rev-vdW-DF2 gives the band of the O-H stretch of hydrogen-bonded OH bonded to two Al (one mode per cell) on amorphous Al₂O₃ surface model (OH coverage = 7.2 nm⁻²) (1.1 nm² cell) (remark: one small patch, and a learned potential made the glass) an avg. bond length (stretching bonds) of 0.996 angstrom.
rev-vdW-DF2//r2SCAN+rVV10 predicts that the reaction O-H* + MoCl5 → O-MoCl4* + HCl at a full inhibitor layer of ethanol (bound by EtOH + OH* → C2H5O* + H2O; 5.6 per nm²), less one molecule per cell, on Cu native-oxide surrogate, Cu₂O(100) with 5.6 bridging OH per square nanometer (1.43 nm² cell) (remark: not checked against measurements; an unconfirmed saddle) has an apparent activation energy relative to the separated reactants of -0.33 eV, an activation barrier from the adsorbed state of 0.77 eV and a transition-state energy difference between the inhibited and uninhibited surfaces (inhibited − uninhibited, each at its best site) of 1.16 eV.
detailed balance with unit sticking on rev-vdW-DF2 gives Al(N(CH3)2)2Cp adsorbed on Al-terminated Al3Ti(110) (remark: this method missed its lab check on binding energies) a log10 k_des(200 °C) in s⁻¹ of -7.2, a log10 k_des(300 °C) in s⁻¹ of -2.3 and a log10 k_des(400 °C) in s⁻¹ of 1.1.
r2SCAN molecular dynamics predicts that one impact of a neutral 25 eV Ar atom on clean Cu(111) (incident along the normal, aimed at a point 0.1 Å from the highest Cu atom, on a line that passes 0.10 Å from Cu at the top and 1.36 Å from Cu 2.1 Å below the top, slab at 0 K, depths below the host's highest atom, negative above it) (remark: one trajectory, not a mean) has a nearest-neighbor distance of the projectile at t = 46.7 fs of 2.85 angstrom, a nearest-neighbor distance of the projectile at t = 62.3 fs of 3.17 angstrom, a nearest-neighbor distance of the projectile at t = 78.6 fs of 3.60 angstrom and a nearest-neighbor distance of the projectile at t = 94.9 fs of 4.10 angstrom.
PBE0-D3(BJ)/SMD//B3LYP-D4 gives the aqueous oxidation of the Si-Ge bond of Si(GeH3)2(OH)-GeH3 (a cluster model of SiGe) by HO2⁻ (3 further explicit waters, etchant at 1 mol/L, multistep oxidation) (remark: this method missed its lab check; the change with temperature is unreliable; ωB97M-V's barriers for Ge and SiGe are far above those from measured etch rates) a log10 of the per-bond transition state theory rate in s⁻¹ at 80 °C in 1 M etchant of 5.7.
PBE0-D3(BJ) on r2SCAN+rVV10 geometries predicts that the reaction Si-N + H2O → Si-OH + H-N of one molecule with one Si-N bond in a-SiCN:H (21 at.% H, Si₄₆N₃₂C₂₆H₂₈) (mean over 3 typical bonds) (remark: the same calculation in r2SCAN+rVV10 missed its lab check on reaction energies; the glass is a bond-switching model; this glass's gap and easiest reactions may be those of defects; many such bonds gave no path; at some sites the attacked bond doesn't fully break) has an energy change on reaction, starting from the free gas and the gas-free glass (negative when favoured) of 0.89 eV.
rev-vdW-DF2//r2SCAN+rVV10 gives aniline adsorbed on aminated monoclinic HfO2(001), with 3.8 bridging NH2 and 3.8 bridging OH per nm² (coverage 0.95 per nm², intact) (remark: not checked against measurements; the surface is metastable, as it has a lower form) a ΔE_ads (negative means binding) of -0.82 eV.
optB88-vdW//rev-vdW-DF2 predicts that the reaction Ti(N(CH3)2)2Cl2(g) + 3/2 Si2H6(g) → TiSi2(s) + 2 CH3NCH2(g) + SiCl2(g) + 11/2 H2(g) (remark: this method missed its lab check, putting depositions too far uphill) has a reaction energy from total electronic energies of 4.22 eV, a reaction free energy ΔG(T = 200 °C, pi = 1 bar for each gas) of 0.25 eV, a reaction free energy ΔG(T = 300 °C, pi = 1 bar for each gas) of -0.46 eV and a reaction free energy ΔG(T = 400 °C, pi = 1 bar for each gas) of -1.18 eV.
r2SCAN predicts that an O atom (bonded to 1 Ga and 2 Zn; to 1 Ga and 3 Zn without the defect; 3.53 Å from the defect) at interstitial H (charge -1; as a hydroxyl; nearest metals Ga at 2.3 Å, Ga at 2.4 Å, Zn at 2.6 Å, Zn at 2.6 Å and Zn at 2.6 Å) in amorphous In-Ga-Zn oxide (In:Ga:Zn = 2:1:1) (remark: such values missed their lab check; a learned potential made the glass; it may ionize in a larger cell; metals trap two of the electrons, and in HSE06 such forms are almost never as stable as charge +1) has an electric quadrupole coupling constant C_Q of the O-17 nucleus of 4.60 MHz and an electric-field-gradient (EFG) asymmetry η of 0.40.
ωB97M-V/SMD//B3LYP-D4 with 12 explicit outer waters predicts that the formation of [TiO(C₂H₂O₃)(OH)₂]²⁻ and 2 H₂O from [TiO(OH)₄]²⁻ and C₂H₄O₃ in aqueous solution (ligand, in any protonation state: glycolate) (remark: not checked against measurements, and ωB97M-V/SMD's mean absolute error on binding constants is 1.8 log units) has a log K value for the reaction at 25 °C of 11.7 and a standard Gibbs free energy change for the reaction at 25 °C of -67.0 kJ/mol.
r2SCAN predicts that an O atom (bonded to 1 In and 2 Ga; 3.86 Å from the defect) at interstitial H (charge +1; as a hydroxyl; nearest metals Ga at 2.3 Å, Zn at 2.4 Å, Zn at 2.7 Å, Zn at 2.7 Å and Ga at 3.2 Å) in non-crystalline In–Ga–Zn oxide with [In]:[Ga]:[Zn] = 1:3:2 (remark: not checked against measurements; a learned potential made the glass; without the cell's charged background, about 0.2 eV higher per unit of positive charge; with the core hole its sign may differ) has an O 1s binding energy shift in the initial-state approximation, relative to the O mean in the pristine film of 0.01 eV and an initial-state O 1s core-level shift (CLS) from the same atom's binding energy in the pristine structure of 0.01 eV.
ωB97M-V/C-PCM//B3LYP-D4 with no outer waters and a literature proton hydration energy predicts that the aqueous half-reaction [Cu(SO4)2(H2O)4]²⁻ + e⁻ ⇌ [Cu(SO4)2]³⁻ + 4 H2O (ligand, in any protonation state: sulfate) (remark: the same calculation in ωB97M-V/SMD missed its lab check) has a standard redox potential (vs. SHE) of -0.03 V.